compound; system; theory; remark; result
amorphous InGaZnO4 with 6.9 OH per nm²; "surface Ga atom (bonded to 5 O; 1.4 Å below the adsorbate-free surface's top heavy atom) beside intact adsorbed Si2Cl6, coverage 0.86 per nm²"; r²SCAN+rVV10; "one small patch, and a learned potential made the glass; the surface is metastable, as it has a lower form; at best metastable, as a reacted form is lower; a bond of the surface opens"; "length of the shortest gallium–oxygen bond 1.80 Å; length of the longest gallium–oxygen bond 2.26 Å"
fluorinated β-Ga2O3(010), with 2.9 terminal F and 8.7 bridging F per nm²; "surface Ga atom (bonded to 2 O and 3 F; 1.2 Å below the surface's top heavy atom; one of 4 alike)"; r²SCAN+rVV10; the surface is metastable, as it has a lower form; "length of the shortest gallium–oxygen bond 1.85 Å; length of the longest gallium–oxygen bond 1.87 Å; length of the shortest gallium–fluorine bond 1.93 Å; length of the longest gallium–fluorine bond 1.98 Å"